First-principles data

At the r2SCAN+U level, Ba$_{2}$CuLa$_{4}$O$_{10}$Pt [Cmmm] shows a density of 7.42 g/cm³ and an energy above competing phases of 0 meV/atom.

At the rev-vdW-DF2 level, Ca$_{4}$O$_{3}$ [R-3m] shows a density of 2.96 g/cm³, an energy above competing phases of 80 meV/atom and a states at Fermi level of 0.26 per eV per atom.

At the DFT (r2SCAN) level, Co$_{2}$GaLa$_{6}$ [Immm] shows a density of 6.68 g/cm³, an energy above competing phases of 38 meV/atom, a cohesive energy of 4.15 eV/atom and a states at Fermi level of 0.58 per eV per atom.

According to r2SCAN+U, Fe$_{3}$Na$_{6}$O$_{16}$P$_{4}$ [I-43d] has a density of 2.88 g/cm³ and an energy above competing phases of 24 meV/atom.

At the DFT (r2SCAN) level, AlMg$_{2}$N$_{4}$Ta [Pmn2$_{1}$] shows a density of 5.26 g/cm³, an energy above competing phases of 54 meV/atom and a cohesive energy of 5.61 eV/atom.

According to DFT (r2SCAN), O$_{12}$Ru$_{2}$Y$_{5}$ [C2/m] has a density of 5.60 g/cm³, an energy above competing phases of -27 meV/atom and a cohesive energy of 6.55 eV/atom.

According to r2SCAN+U, InO$_{18}$V$_{7}$ [R32] has a density of 2.28 g/cm³ and an energy above competing phases of 35 meV/atom.

According to DFT (r2SCAN), O$_{6}$W$_{2}$Zn [P2$_{1}$/c] has a density of 8.85 g/cm³ and a cohesive energy of 5.92 eV/atom.

According to DFT (r2SCAN), Hg$_{2}$In$_{4}$MnSn$_{2}$ [P2/m] has a density of 8.41 g/cm³, an energy above competing phases of 44 meV/atom, a cohesive energy of 2.23 eV/atom and a states at Fermi level of 0.40 per eV per atom.

According to r2SCAN+rVV10, F$_{8}$SSi [R3] has a density of 2.47 g/cm³, an energy above competing phases of 66 meV/atom and a cohesive energy of 4.01 eV/atom.

At the DFT (r2SCAN) level, NSc$_{2}$Se [P6$_{3}$/mmc] shows a density of 4.94 g/cm³, an energy above competing phases of 82 meV/atom, a cohesive energy of 5.76 eV/atom and a states at Fermi level of 0.47 per eV per atom.

According to r2SCAN+rVV10, magnesium ditelluride [Pnnm] has a density of 5.15 g/cm³, an energy above competing phases of 45 meV/atom and a cohesive energy of 2.94 eV/atom.

According to DFT (r2SCAN), BaTh₂GeNb₂O₁₂ [C2/c] has a density of 7.02 g/cm³, an energy above competing phases of 44 meV/atom and a cohesive energy of 6.82 eV/atom.

According to DFT-PBEsol, Ag$_{3}$AlBaSi [P-6m2] has a density of 6.90 g/cm³, an energy above competing phases of 138 meV/atom and a states at Fermi level of 0.50 per eV per atom.

According to r2SCAN+rVV10, B$_{32}$Mg$_{8}$Os$_{3}$Ru$_{5}$ [Pmm2] has a density of 5.97 g/cm³, an energy above competing phases of 59 meV/atom, a cohesive energy of 5.92 eV/atom and a states at Fermi level of 0.26 per eV per atom.

At the r2SCAN+D4 level, orthorhombic GeS [Pnma] shows a density of 4.09 g/cm³. Measurements on it find a density of 4.24 g/cm³ (orthorhombic, single crystal, calculated from X-ray cell).